Calculated properties

Ba6AsS4 in No. 63 by r²SCAN+rVV10 -> rigidity modulus 19.9 GPa, Young's modulus 50.6 GPa, Poisson's ratio (μ) 0.27, ρ 4.44 g/cm^3, bulk modulus B 36.6 GPa, A^U 0.43